compound  space group  method  result
Ba4AgAuI2  No. 10  r²SCAN+rVV10  DOS at E_F with SOC 0.22 per eV per atom
SrRh(PO4)2  No. 12  r2SCAN  net magnetization 0.00 Bohr magnetons per atom
Li4RhH5  I4/mmm  r2SCAN  average partial charge on lithium by Bader partitioning 0.86 e; average partial charge on rhodium by Bader partitioning -0.33 e; average partial charge on hydrogen by Bader partitioning -0.62 e
Ca3Ga2O6  I4/mmm  r2SCAN  elastic shear modulus 52.8 GPa; E-modulus 141 GPa; Poisson ratio (ν) 0.33; theoretical density 4.39 g cm⁻³; hydrostatic bulk modulus 140 GPa; universal elastic anisotropy index 5.1
Sc3O3Se  No. 148  r²SCAN + SOC  r2SCAN+SOC band gap 0.27 eV
RbBaInP2  No. 12  r²SCAN+rVV10  conduction-band density-of-states effective mass 0.23 m0; conduction-band effective DOS at 300 K 2.7e+18 cm^-3; spacing of the two lowest CBs 0.60 eV; hole eff. mass 0.59 m0; effective hole mass for density of states calculations 1.8 m0; N_v at 300 K 6.2e+19 cm^-3
charge-disproportionated calcium ferrate(IV)  -  r²SCAN+U  incompressibility 172 GPa
SrCu2In  No. 166  r2SCAN  density of electronic states at ε_F 0.49 per eV per atom
Sc3ZrZn2  P4/mmm  r2SCAN  3d-projected local density of states at the Fermi level per eV per scandium atom 1.00; 4d-projected local density of states at the Fermi level per eV per zirconium atom 1.29; 3d-projected local density of states at the Fermi level per eV per zinc atom 0.016
TaNiPt  No. 40  r2SCAN  imaginary part of the dielectric constant due to interband transitions at 0.5 eV 6.9; imaginary part of the dielectric constant due to interband transitions at 0.75 eV 12; imaginary part of the dielectric constant due to interband transitions at 1 eV 14; imaginary part of the dielectric constant due to interband transitions at 1.25 eV 12; imaginary part of the dielectric constant due to interband transitions at 1.5 eV 17; imaginary part of the dielectric constant due to interband transitions at 2 eV 21
CaLaAu2Sb2  No. 194  r²SCAN+rVV10  ρλ along the worst axis 44.7 ×10⁻¹⁶ Ω m²
Cs2KZrCl6  No. 225  r²SCAN+rVV10  magnitude of C_Q(K) 0.192 MHz; highest NQR transition frequency for K 0.096 MHz; zirconium electric field gradient (V_zz) -11.4 ×10²¹ V/m²; EFG asymmetry (Zr) 0.00; magnitude of C_Q(Zr) 48.4 MHz; highest NQR transition frequency for Zr 14.5 MHz
SrCaSi  No. 129  r2SCAN  energy above the convex hull 52 meV atom⁻¹; cohesive energy (E_coh) 3.34 eV atom⁻¹; theoretical density 2.75 g cm⁻³
CuMgIn4S8  No. 160  r2SCAN  elastic shear modulus 24.1 GPa; E-modulus 65.2 GPa; Poisson ratio (ν) 0.35; theoretical density 4.41 g cm⁻³; hydrostatic bulk modulus 74.7 GPa; universal elastic anisotropy index 0.81
Sr3Sb  No. 62  r²SCAN+rVV10  plasma energy ħω_p 0.84 eV; Fermi-surface rms average of v_F 1.93 ×10⁵ m/s; figure of merit ρ_0λ 143 ×10⁻¹⁶ Ω m²; ω_p,min 0.56 eV; plasma frequency along the direction where it is highest 1.07 eV; best-axis ρλ 99.7 ×10⁻¹⁶ Ω m²
RuIrPd  No. 156  r2SCAN  DOS at E_F with SOC 1.05 per eV per atom